First-principles data

When Ti(i) in ordered Ga0.125Al0.875N in Cm, #8 (an ordered alloy) is calculated with r2SCAN with HSE06 band edges (remark: a lower state may be missing; less sure for a partly filled d or f shell; an unsure finite-size correction; the host's gap may be too narrow), the charge-state transition level (3+/4+) referenced to the VBM is 1.13 eV, the charge-state transition level (3+/4+) under the CBM is 4.10 eV, the charge-state transition level (2+/3+) referenced to the VBM is 2.18 eV and the charge-state transition level (2+/3+) under the CBM is 3.05 eV.
When Mo(i) in ferroelectric lithium tantalate in R3c, #161 is calculated with DD-RSH-CAM (remark: a lower state may be missing; less sure for a partly filled d or f shell; the guest may have taken a host atom's site; this method missed its lab check), the charge-state transition level (4+/5+) referenced to the VBM is 3.21 eV, the charge-state transition level (4+/5+) under the CBM is 3.41 eV, the charge-state transition level (3+/4+) referenced to the VBM is 3.61 eV, the charge-state transition level (3+/4+) under the CBM is 3.01 eV, the charge-state transition level (2+/3+) referenced to the VBM is 5.16 eV and the charge-state transition level (2+/3+) under the CBM is 1.46 eV.